First-principles data

With HSE06+SOC, we obtain for Ba3In2O5Se (P4/mmm, #123) a 900 K intrinsic carrier concentration of 1.4e+16 cm⁻³.

With r²SCAN+SOC, we obtain for Sn2Sb2Te5 (P-3m1, #164) (remark: The undoped crystal's own electrons and holes change the coefficient by 10 μV/K or more up to 10¹⁸ per cm³ at 300 K, up to 10¹⁹ at 600 K and up to 10²⁰ at 900 K, and the second set's often at heavier doping and lower temperature too. Those values hang on the gap, and on giving electrons and holes the same relaxation time. r2SCAN usually makes a gap too narrow. HSE06 gives these bands a gap of 0.15 eV) a 300 K intrinsic carrier concentration of 5.8e+17 cm⁻³, a 600 K intrinsic carrier concentration of 8.4e+18 cm⁻³ and a 900 K intrinsic carrier concentration of 3.1e+19 cm⁻³.

With HSE06+SOC, we obtain for YSc3S6 (P21/m, #11) a 900 K intrinsic carrier concentration of 5e+15 cm⁻³.

With r²SCAN+SOC, we obtain for ordered CdGeAs1.5P0.5 (C2, #5) (remark: The undoped crystal's own electrons and holes change the coefficient by 10 μV/K or more up to 10¹⁸ per cm³ at 600 K and up to 10¹⁹ at 900 K, and the second set's often at heavier doping and lower temperature too. Those values hang on the gap, and on giving electrons and holes the same relaxation time. r2SCAN usually makes a gap too narrow. HSE06 gives these bands a gap of 0.83 eV) a 300 K intrinsic carrier concentration of 2.7e+14 cm⁻³, a 600 K intrinsic carrier concentration of 6.6e+16 cm⁻³ and a 900 K intrinsic carrier concentration of 6.3e+17 cm⁻³.

Calculations on AgP3S6 (P2/c) with r²SCAN+SOC yield a 900 K intrinsic carrier concentration of 3.6e+15 cm⁻³.

With HSE06+SOC, we obtain for Cu3AsO4 (I-42m, #121) a 300 K intrinsic carrier concentration of 2e+16 cm⁻³, a 600 K intrinsic carrier concentration of 3.1e+18 cm⁻³ and a 900 K intrinsic carrier concentration of 2.1e+19 cm⁻³.

With HSE06+SOC, we obtain for ordered ZrSb0.5P0.5 (P63/mmc, #194) a 300 K intrinsic carrier concentration of 6.4e+20 cm⁻³, a 600 K intrinsic carrier concentration of 7.1e+20 cm⁻³ and a 900 K intrinsic carrier concentration of 8.2e+20 cm⁻³.

With r²SCAN+SOC, we obtain for GeRuS (Pmn21, #31) (remark: The undoped crystal's own electrons and holes change the coefficient by 10 μV/K or more up to 10¹⁸ per cm³ at 600 K and up to 10¹⁹ at 900 K, and the second set's often at heavier doping and lower temperature too. Those values, of which some even have their sign reversed, hang on the gap, and on giving electrons and holes the same relaxation time. r2SCAN usually makes a gap too narrow. HSE06 gives these bands a gap of 1.34 eV) a 600 K intrinsic carrier concentration of 2.2e+17 cm⁻³ and a 900 K intrinsic carrier concentration of 4.9e+18 cm⁻³.

With r²SCAN+SOC, we obtain for low-temperature monoclinic barium bismuth oxide (P21/c, #14) (remark: The undoped crystal's own electrons and holes change the coefficient by 10 μV/K or more up to 10¹⁸ per cm³ at 300 K, up to 10²⁰ at 600 K and up to 10²⁰ at 900 K, and the second set's often at heavier doping and lower temperature too. Those values, of which some even have their sign reversed, hang on the gap, and on giving electrons and holes the same relaxation time. r2SCAN usually makes a gap too narrow. HSE06 gives these bands a gap of 0.60 eV) a 300 K intrinsic carrier concentration of 3e+17 cm⁻³, a 600 K intrinsic carrier concentration of 8e+18 cm⁻³ and a 900 K intrinsic carrier concentration of 3.1e+19 cm⁻³.

With r²SCAN+SOC, we obtain for ordered ZrSe0.5S1.5 (C2/m, #12) (remark: The undoped crystal's own electrons and holes change the coefficient by 10 μV/K or more up to 10¹⁹ per cm³ at 900 K, and the second set's often at heavier doping and lower temperature too. Those values hang on the gap, and on giving electrons and holes the same relaxation time. r2SCAN usually makes a gap too narrow. HSE06 gives these bands a gap of 1.26 eV) a 600 K intrinsic carrier concentration of 2.5e+16 cm⁻³ and a 900 K intrinsic carrier concentration of 9.1e+17 cm⁻³.

With HSE06+SOC, we obtain for Ba2Ca2Bi2Se (I4/mmm, #139) a 300 K intrinsic carrier concentration of 9.2e+14 cm⁻³, a 600 K intrinsic carrier concentration of 2.7e+17 cm⁻³ and a 900 K intrinsic carrier concentration of 2.4e+18 cm⁻³.

Calculations on Ag5(AsO4)F2 (Amm2, #38) with HSE06+SOC yield a 600 K intrinsic carrier concentration of 1.5e+15 cm⁻³ and a 900 K intrinsic carrier concentration of 1.1e+17 cm⁻³.